Computed values

[r2SCAN meta-GGA] CrNb₃C₄ (Pm3̄m, #221): minimum optical phonon frequency ω_min at the Γ point (imaginary modes negative) = 194.7 cm⁻¹